Formula; Symmetry; System; Theory; Remark; Substitutional energy [eV]
NbS; P3m1; Zr substituting for Nb, 1 in 18; MS1; doubtful: it includes the strain energy of another functional's geometry; -1.5
fluorite-type PtSn2; Fm-3m; Ca substituting for Pt, 1 in 8; r2SCAN meta-GGA; doubtful; 2.6